Computed values

DFT-HSE06 run on Ta3HfCN3 (Pm-3m) finished: K0 = 341 GPa
DFT-r2SCAN run on cubic barium difluoride, C2/m starting geometry finished: K0 = 62 GPa [lab value: bulk modulus 57.6 GPa]
SevenNet-l3i5 (machine-learned potential) run on Hf3PtCu2 (P4/mmm) finished: K0 = 149 GPa
DFT-PBEsol run on CuMo2Ti3 (P4/mmm) finished: K0 = 164 GPa
SevenNet-l3i5 (machine-learned potential) run on Zn3Sr2Ge (R-3m) (remark: doubtful: it relaxed to a cell whose proportions differ from the given one's by over 8%) finished: K0 = 36 GPa
MACE-MPA-0 (machine-learned potential) run on Ta2WNbC4 (Cmmm) finished: K0 = 384 GPa
PET-OMat-S (machine-learned potential) run on AlScCu2S4 (I-42m) finished: K0 = 76 GPa
PET-MAD-S 1.6+D3(BJ) (machine-learned potential) run on SrAl2S4 (strontium thioaluminate) (I422) finished: K0 = 43 GPa
MACE-MPA-0+D3(BJ) (machine-learned potential) run on GaScZnSeS2Te (P1) finished: K0 = 36 GPa
DFT-PBEsol run on zinc-blende gallium(III) antimonide (F-43m), at p = 1 GPa finished: K0 = 57 GPa [lab value: GaSb (zincblende, F-43m) at ambient pressure: bulk modulus 56.3 GPa]
DFT-PBEsol run on ordered AlAs0.75Sb0.25 (Amm2) finished: K0 = 66 GPa
MACE-MPA-0 (machine-learned potential) run on NbMoCo6 (P4/mmm) finished: K0 = 206 GPa